Computed values

Crystal, Symmetry, System, Functional, Lowest optical phonon at the zone centre (negative if imaginary) [cm⁻¹]
C12H4N4S3, Pna21, at 3 GPa, MACE-MPA-0+D3(BJ) (machine-learned potential), 20.43